Relaxed structures from a DFT study of interstitial Pt at the 30° Shockley partial in Si (Fd-3m)

They can include metastable forms and reference structures, such as a clean host or a free molecule. Learned potentials proposed many of the starting structures, and made any amorphous part.

The defect in the perfect supercell (PtSi576), relaxed in r2SCAN:
577
Lattice="20.0042 -18.8602 0 20.0042 18.8602 0 0 0 15.3993" pbc="T T T"
Si 20.004 -16.502 0.001
Si 22.226 -15.718 0.001
Si 15.559 -13.357 0.001
Si 22.224 -13.361 0.002
Si 17.781 -12.573 0.001
Si 24.445 -12.576 0.003
Si 11.114 -10.215 0
Si 17.779 -10.216 0.001
Si 24.434 -10.218 0.007
Si 13.336 -9.43 0
Si 20.001 -9.43 0.001
Si 26.652 -9.43 0.004
Si 13.337 -7.073 0.001
Si 20.002 -7.073 0.001
Si 26.659 -7.072 0.015
Si 8.892 -6.287 0.001
Si 15.559 -6.288 0.001
Si 22.223 -6.286 0.003
Si 8.892 -3.931 0.001
Si 15.56 -3.931 0.001
Si 22.225 -3.929 0.002
Si 28.89 -3.917 0.014
Si 35.564 -3.923 0.001
Si 4.447 -3.143 0.001
Si 11.114 -3.146 0.001
Si 17.782 -3.145 0.001
Si 24.447 -3.141 0.002
Si 31.111 -3.124 0.003
Si 4.446 -0.787 0.001
Si 11.114 -0.789 0.001
Si 17.783 -0.788 0
Si 24.449 -0.784 0.001
Si 31.115 -0.77 0.007
Si 37.788 -0.783 0.001
Si 0.002 0.001 0.001
Si 6.669 -0.002 0.001
Si 13.339 -0.009 0.004
Si 20.005 -0.001 0.001
Si 26.671 0.004 0.003
Si 33.341 0.006 0.003
Si 13.341 2.346 0.007
Si 6.666 2.354 0.001
Si 20.006 2.356 0.001
Si 26.672 2.361 0.001
Si 33.341 2.362 0.002
Si 8.889 3.141 0
Si 15.564 3.132 0.004
Si 22.228 3.144 0.001
Si 28.894 3.147 0
Si 35.564 3.146 0.001
Si 8.885 5.498 0.001
Si 15.569 5.487 0.009
Si 22.229 5.501 0.001
Si 28.895 5.504 0
Si 11.114 6.267 0.021
Si 17.789 6.282 0.005
Si 24.451 6.287 0.001
Si 31.118 6.288 0.001
Si 11.095 8.618 0.026
Si 17.798 8.639 0.009
Si 24.451 8.645 0
Si 20.016 9.429 0.004
Si 26.674 9.431 0
Si 13.354 11.814 0.026
Si 20.017 11.787 0.007
Si 26.674 11.788 0.001
Si 15.577 12.58 0.021
Si 22.236 12.574 0.004
Si 22.23 14.931 0.002
Si 17.783 15.72 0
Si 28.876 -6.273 0.079
Si 18.892 -15.717 1.926
Si 18.891 -13.36 1.926
Si 25.559 -13.361 1.927
Si 14.447 -12.572 1.926
Si 21.113 -12.574 1.927
Si 14.446 -10.215 1.925
Si 21.107 -10.217 1.928
Si 27.777 -10.219 1.922
Si 10.003 -9.43 1.925
Si 16.668 -9.431 1.925
Si 23.326 -9.43 1.93
Si 10.004 -7.073 1.925
Si 16.67 -7.074 1.926
Si 23.328 -7.072 1.932
Si 12.225 -6.288 1.925
Si 18.892 -6.288 1.926
Si 25.547 -6.284 1.935
Si 32.237 -6.279 1.944
Si 5.559 -3.929 1.926
Si 12.226 -3.931 1.926
Si 18.893 -3.931 1.925
Si 25.557 -3.926 1.928
Si 32.229 -3.922 1.922
Si 7.781 -3.144 1.926
Si 14.449 -3.148 1.927
Si 21.115 -3.144 1.926
Si 27.777 -3.131 1.934
Si 34.453 -3.14 1.927
Si 1.113 -0.785 1.926
Si 7.781 -0.787 1.926
Si 14.45 -0.792 1.928
Si 21.116 -0.787 1.926
Si 27.78 -0.776 1.931
Si 34.452 -0.782 1.927
Si 3.335 0 1.926
Si 10.003 -0.002 1.926
Si 16.673 -0.006 1.927
Si 23.338 0.001 1.926
Si 30.002 0.012 1.929
Si 36.675 0.002 1.926
Si 3.334 2.357 1.926
Si 10.002 2.355 1.925
Si 16.675 2.35 1.928
Si 23.339 2.358 1.925
Si 30.004 2.366 1.927
Si 36.674 2.359 1.926
Si 5.556 3.142 1.926
Si 12.228 3.132 1.931
Si 18.896 3.14 1.927
Si 25.561 3.145 1.926
Si 32.228 3.147 1.926
Si 12.231 5.487 1.938
Si 18.898 5.497 1.928
Si 25.562 5.502 1.925
Si 32.229 5.503 1.926
Si 7.777 6.284 1.927
Si 14.448 6.29 1.921
Si 21.12 6.286 1.927
Si 27.784 6.289 1.925
Si 21.124 8.643 1.928
Si 27.785 8.646 1.924
Si 14.437 8.652 1.896
Si 9.998 9.42 1.944
Si 16.667 9.429 1.921
Si 23.345 9.431 1.927
Si 16.685 11.787 1.938
Si 23.345 11.788 1.928
Si 18.904 12.575 1.931
Si 25.566 12.574 1.927
Si 18.895 14.932 1.925
Si 21.117 15.718 1.926
Si 30.02 -7.082 1.962
Si 24.443 -10.217 3.85
Si 26.665 -9.43 3.846
Si 31.116 -3.136 3.846
Si 31.116 -0.779 3.85
Si 15.56 3.142 3.848
Si 15.56 5.501 3.846
Si 17.782 8.644 3.846
Si 13.338 9.429 3.833
Si 20.006 9.43 3.848
Si 20.004 -16.503 3.851
Si 22.226 -15.717 3.851
Si 15.558 -13.359 3.851
Si 22.225 -13.36 3.851
Si 17.78 -12.574 3.851
Si 24.447 -12.574 3.851
Si 11.113 -10.215 3.85
Si 17.776 -10.217 3.851
Si 13.335 -9.43 3.85
Si 19.997 -9.431 3.851
Si 13.336 -7.074 3.85
Si 20 -7.073 3.853
Si 26.669 -7.072 3.853
Si 8.894 -6.287 3.851
Si 15.558 -6.29 3.85
Si 22.221 -6.286 3.856
Si 28.893 -6.285 3.871
Si 8.893 -3.93 3.851
Si 15.56 -3.934 3.851
Si 22.224 -3.929 3.852
Si 28.894 -3.926 3.853
Si 35.565 -3.928 3.851
Si 4.447 -3.143 3.851
Si 11.115 -3.145 3.85
Si 17.782 -3.147 3.85
Si 24.447 -3.141 3.853
Si 4.447 -0.786 3.851
Si 11.115 -0.788 3.85
Si 17.784 -0.791 3.85
Si 24.448 -0.784 3.852
Si 37.787 -0.785 3.851
Si 0.001 0 3.851
Si 6.669 -0.001 3.851
Si 13.339 -0.007 3.852
Si 20.005 -0.002 3.85
Si 26.67 0.005 3.856
Si 33.34 0.003 3.851
Si 13.34 2.349 3.853
Si 6.668 2.356 3.851
Si 20.007 2.355 3.85
Si 26.671 2.362 3.853
Si 33.34 2.36 3.851
Si 8.891 3.141 3.851
Si 22.228 3.143 3.85
Si 35.562 3.144 3.851
Si 28.892 3.151 3.851
Si 8.891 5.499 3.851
Si 22.231 5.5 3.85
Si 28.894 5.506 3.851
Si 11.116 6.281 3.858
Si 17.784 6.286 3.85
Si 24.452 6.288 3.85
Si 31.117 6.288 3.851
Si 11.116 8.639 3.857
Si 24.456 8.645 3.85
Si 26.677 9.432 3.85
Si 13.342 11.788 3.857
Si 20.014 11.788 3.853
Si 26.677 11.788 3.85
Si 15.565 12.574 3.858
Si 22.234 12.574 3.852
Si 22.229 14.931 3.85
Si 17.784 15.718 3.851
Si 18.892 -15.717 5.775
Si 18.892 -13.36 5.776
Si 25.56 -13.36 5.775
Si 14.446 -12.573 5.775
Si 21.114 -12.574 5.776
Si 14.445 -10.216 5.775
Si 21.109 -10.217 5.774
Si 27.778 -10.217 5.769
Si 10.003 -9.429 5.776
Si 16.666 -9.431 5.776
Si 23.33 -9.43 5.773
Si 30.001 -9.431 5.769
Si 10.004 -7.073 5.776
Si 16.667 -7.074 5.776
Si 23.337 -7.073 5.778
Si 30.006 -7.072 5.793
Si 12.226 -6.288 5.776
Si 18.887 -6.288 5.776
Si 25.562 -6.286 5.78
Si 32.228 -6.281 5.769
Si 5.559 -3.929 5.775
Si 12.226 -3.931 5.775
Si 18.891 -3.931 5.776
Si 25.56 -3.928 5.776
Si 32.228 -3.923 5.768
Si 7.781 -3.144 5.775
Si 14.449 -3.149 5.775
Si 21.113 -3.143 5.776
Si 27.784 -3.144 5.78
Si 34.452 -3.141 5.775
Si 1.113 -0.786 5.775
Si 7.781 -0.787 5.775
Si 14.451 -0.793 5.775
Si 21.115 -0.786 5.776
Si 27.783 -0.785 5.778
Si 34.452 -0.784 5.775
Si 3.335 0 5.775
Si 10.004 -0.002 5.775
Si 16.672 -0.005 5.773
Si 23.336 0.002 5.776
Si 30.003 0.008 5.773
Si 36.675 0.001 5.775
Si 3.334 2.357 5.775
Si 10.003 2.355 5.775
Si 16.674 2.352 5.77
Si 23.338 2.359 5.775
Si 30.004 2.364 5.774
Si 36.674 2.358 5.775
Si 5.557 3.142 5.775
Si 12.227 3.137 5.776
Si 18.895 3.141 5.774
Si 25.559 3.149 5.776
Si 32.228 3.145 5.776
Si 12.228 5.494 5.78
Si 18.897 5.499 5.773
Si 25.562 5.505 5.776
Si 32.228 5.502 5.776
Si 7.778 6.286 5.775
Si 14.45 6.284 5.773
Si 21.119 6.286 5.774
Si 27.784 6.291 5.775
Si 14.45 8.642 5.755
Si 21.122 8.643 5.77
Si 27.785 8.647 5.776
Si 16.674 9.429 5.773
Si 23.343 9.431 5.773
Si 16.678 11.788 5.78
Si 23.347 11.788 5.775
Si 18.9 12.574 5.776
Si 25.567 12.574 5.775
Si 18.896 14.932 5.775
Si 21.118 15.717 5.775
Si 20.004 -16.503 7.7
Si 22.226 -15.717 7.7
Si 15.558 -13.359 7.7
Si 22.226 -13.36 7.7
Si 17.78 -12.574 7.7
Si 24.449 -12.575 7.701
Si 11.114 -10.215 7.701
Si 17.777 -10.217 7.7
Si 24.439 -10.217 7.695
Si 13.335 -9.43 7.701
Si 19.998 -9.431 7.698
Si 26.658 -9.43 7.688
Si 13.336 -7.073 7.701
Si 19.999 -7.073 7.699
Si 26.676 -7.072 7.705
Si 8.893 -6.287 7.701
Si 15.558 -6.288 7.702
Si 22.219 -6.286 7.698
Si 28.906 -6.294 7.73
Si 8.892 -3.931 7.7
Si 15.559 -3.932 7.701
Si 22.224 -3.929 7.699
Si 28.896 -3.932 7.705
Si 35.566 -3.927 7.699
Si 4.448 -3.143 7.7
Si 11.114 -3.146 7.7
Si 17.781 -3.145 7.701
Si 24.445 -3.14 7.698
Si 31.113 -3.13 7.688
Si 4.447 -0.786 7.7
Si 11.115 -0.79 7.7
Si 17.782 -0.788 7.7
Si 24.448 -0.783 7.699
Si 31.115 -0.775 7.695
Si 37.787 -0.784 7.7
Si 0.001 0.001 7.7
Si 6.669 -0.001 7.7
Si 13.339 -0.009 7.699
Si 20.005 -0.001 7.701
Si 26.669 0.007 7.698
Si 33.341 0.002 7.701
Si 13.341 2.346 7.697
Si 6.668 2.356 7.7
Si 20.005 2.356 7.7
Si 26.671 2.363 7.699
Si 33.34 2.359 7.7
Si 8.891 3.14 7.7
Si 15.563 3.133 7.695
Si 22.227 3.144 7.7
Si 28.893 3.15 7.698
Si 35.563 3.145 7.7
Si 8.89 5.497 7.699
Si 15.567 5.488 7.691
Si 22.229 5.501 7.7
Si 28.894 5.506 7.7
Si 11.114 6.279 7.704
Si 17.787 6.283 7.698
Si 24.451 6.288 7.701
Si 31.118 6.288 7.7
Si 11.106 8.637 7.683
Si 17.796 8.641 7.691
Si 24.452 8.645 7.7
Si 13.323 9.44 7.663
Si 20.015 9.43 7.695
Si 26.674 9.431 7.7
Si 13.341 11.798 7.683
Si 20.017 11.788 7.697
Si 26.675 11.788 7.701
Si 15.566 12.576 7.704
Si 22.236 12.575 7.699
Si 22.231 14.932 7.7
Si 17.785 15.719 7.699
Si 14.469 8.629 9.545
Si 18.893 -15.716 9.625
Si 18.892 -13.359 9.625
Si 25.561 -13.363 9.626
Si 14.447 -12.572 9.625
Si 21.113 -12.574 9.624
Si 14.447 -10.215 9.625
Si 21.107 -10.217 9.623
Si 27.766 -10.222 9.605
Si 10.002 -9.43 9.625
Si 16.669 -9.431 9.625
Si 23.326 -9.43 9.619
Si 10.003 -7.073 9.626
Si 16.67 -7.074 9.626
Si 23.327 -7.072 9.622
Si 12.225 -6.287 9.626
Si 18.892 -6.287 9.626
Si 25.546 -6.282 9.617
Si 32.248 -6.262 9.601
Si 5.558 -3.93 9.625
Si 12.226 -3.931 9.626
Si 18.893 -3.93 9.625
Si 25.555 -3.925 9.621
Si 32.229 -3.91 9.605
Si 7.78 -3.145 9.625
Si 14.448 -3.146 9.626
Si 21.115 -3.144 9.626
Si 27.774 -3.13 9.617
Si 34.458 -3.141 9.625
Si 1.114 -0.785 9.625
Si 7.78 -0.789 9.625
Si 14.449 -0.79 9.626
Si 21.116 -0.786 9.625
Si 27.779 -0.775 9.621
Si 34.455 -0.783 9.626
Si 3.336 -0.001 9.625
Si 10.003 -0.005 9.624
Si 16.672 -0.003 9.625
Si 23.338 0.001 9.625
Si 30.002 0.012 9.619
Si 36.677 0.003 9.625
Si 3.333 2.357 9.625
Si 10.002 2.351 9.624
Si 16.673 2.353 9.623
Si 23.338 2.358 9.625
Si 30.004 2.367 9.623
Si 36.675 2.36 9.625
Si 5.556 3.14 9.625
Si 12.228 3.128 9.62
Si 18.895 3.141 9.625
Si 25.561 3.145 9.626
Si 32.229 3.146 9.625
Si 12.232 5.482 9.623
Si 18.896 5.499 9.624
Si 25.561 5.502 9.625
Si 32.229 5.503 9.625
Si 7.78 6.28 9.626
Si 14.453 6.273 9.611
Si 21.118 6.286 9.624
Si 27.784 6.289 9.625
Si 21.12 8.644 9.623
Si 27.784 8.646 9.625
Si 9.985 9.404 9.601
Si 16.685 9.429 9.611
Si 23.342 9.431 9.625
Si 16.69 11.788 9.623
Si 23.342 11.788 9.626
Si 18.909 12.576 9.62
Si 25.564 12.574 9.626
Si 18.898 14.934 9.623
Si 21.12 15.718 9.624
Si 30.025 -7.086 9.663
Si 20.006 -16.499 11.55
Si 22.227 -15.716 11.55
Si 15.559 -13.358 11.55
Si 22.225 -13.359 11.549
Si 24.447 -12.575 11.549
Si 24.434 -10.217 11.543
Si 20.001 -9.43 11.55
Si 26.648 -9.42 11.52
Si 26.649 -7.062 11.542
Si 28.878 -3.91 11.541
Si 31.1 -3.123 11.52
Si 17.783 -0.788 11.55
Si 31.113 -0.769 11.543
Si 33.342 0.004 11.549
Si 20.005 2.356 11.55
Si 33.341 2.361 11.549
Si 8.884 3.129 11.549
Si 15.561 3.14 11.547
Si 28.894 3.147 11.55
Si 35.564 3.146 11.55
Si 15.563 5.498 11.545
Si 22.229 5.501 11.55
Si 17.785 6.284 11.549
Si 11.074 8.522 11.485
Si 17.786 8.641 11.544
Si 24.452 8.645 11.55
Si 13.447 9.352 11.491
Si 20.008 9.429 11.547
Si 13.438 11.865 11.485
Si 17.793 15.728 11.549
Si 17.781 -12.573 11.55
Si 11.113 -10.215 11.55
Si 17.78 -10.216 11.55
Si 13.336 -9.43 11.55
Si 13.336 -7.073 11.55
Si 20.003 -7.073 11.551
Si 8.892 -6.287 11.55
Si 15.559 -6.288 11.551
Si 22.225 -6.287 11.552
Si 28.86 -6.262 11.555
Si 8.892 -3.93 11.55
Si 15.56 -3.932 11.551
Si 22.226 -3.929 11.551
Si 35.578 -3.917 11.553
Si 4.446 -3.146 11.55
Si 11.114 -3.145 11.55
Si 17.782 -3.145 11.55
Si 24.448 -3.142 11.55
Si 4.444 -0.79 11.55
Si 11.115 -0.788 11.55
Si 24.449 -0.785 11.55
Si 37.792 -0.777 11.55
Si 0.005 0.005 11.55
Si 6.666 -0.007 11.55
Si 13.338 -0.004 11.551
Si 20.005 -0.001 11.55
Si 26.672 0.002 11.552
Si 6.662 2.348 11.55
Si 13.339 2.352 11.55
Si 26.672 2.359 11.551
Si 22.227 3.144 11.55
Si 8.885 5.483 11.553
Si 28.895 5.504 11.55
Si 11.127 6.209 11.573
Si 24.451 6.288 11.55
Si 31.118 6.288 11.55
Si 26.674 9.431 11.55
Si 20.009 11.787 11.55
Si 26.675 11.788 11.55
Si 15.636 12.587 11.574
Si 22.231 12.573 11.55
Si 22.228 14.93 11.55
Pt 11.678 10.602 12.527
Si 18.895 -15.713 13.475
Si 18.893 -13.357 13.475
Si 25.55 -13.371 13.476
Si 14.447 -12.573 13.475
Si 21.116 -12.572 13.475
Si 14.447 -10.216 13.475
Si 21.113 -10.215 13.475
Si 27.705 -10.23 13.452
Si 29.902 -9.51 13.541
Si 10.003 -9.43 13.475
Si 16.669 -9.431 13.475
Si 23.334 -9.429 13.475
Si 10.003 -7.073 13.475
Si 16.669 -7.074 13.475
Si 23.336 -7.072 13.478
Si 29.899 -6.995 13.531
Si 12.226 -6.287 13.475
Si 18.891 -6.288 13.476
Si 25.558 -6.284 13.481
Si 32.268 -6.161 13.541
Si 5.558 -3.93 13.475
Si 12.226 -3.93 13.475
Si 18.893 -3.93 13.475
Si 25.558 -3.927 13.477
Si 32.217 -3.849 13.452
Si 7.78 -3.145 13.475
Si 14.449 -3.146 13.475
Si 21.115 -3.144 13.475
Si 27.78 -3.141 13.481
Si 34.459 -3.125 13.472
Si 1.112 -0.787 13.476
Si 7.78 -0.788 13.475
Si 14.45 -0.79 13.475
Si 21.116 -0.786 13.475
Si 27.782 -0.783 13.478
Si 34.459 -0.771 13.476
Si 3.333 -0.003 13.475
Si 10.003 -0.004 13.476
Si 16.672 -0.002 13.474
Si 23.338 0.001 13.475
Si 30.005 0.005 13.475
Si 36.681 0.01 13.475
Si 3.33 2.353 13.475
Si 10.002 2.353 13.476
Si 16.672 2.355 13.473
Si 23.339 2.358 13.475
Si 30.005 2.362 13.475
Si 36.677 2.365 13.475
Si 5.551 3.134 13.475
Si 12.23 3.127 13.482
Si 18.894 3.142 13.475
Si 25.561 3.145 13.475
Si 32.229 3.145 13.475
Si 12.243 5.481 13.505
Si 18.896 5.499 13.475
Si 25.561 5.502 13.475
Si 32.229 5.502 13.475
Si 7.766 6.274 13.472
Si 14.466 6.267 13.484
Si 21.118 6.286 13.475
Si 27.784 6.289 13.475
Si 14.484 8.618 13.469
Si 21.118 8.644 13.473
Si 27.784 8.646 13.475
Si 16.695 9.419 13.484
Si 23.34 9.43 13.474
Si 16.695 11.777 13.505
Si 23.342 11.788 13.475
Si 18.909 12.574 13.482
Si 25.564 12.574 13.475
Si 18.896 14.932 13.476
Si 21.118 15.717 13.476
Si 13.318 9.443 15.361
